{"formula": "Rb2AsCl5", "sg": "I4mm, No. 107", "xc": "vdW-DF-cx", "remark": "doubtful", "mean electron mass [electron masses]": 1.35}
{"formula": "SrMg2H6 (strontium magnesium hydride)", "sg": "P4/mmm, No. 123", "xc": "HSE06", "volume [Å³ per atom]": 13}